When orthorhombic ordered AlP$_{0.75}$As$_{0.25}$ (No. 38) is calculated with DFT (PBE), the volume per atom is 21 A^3/atom.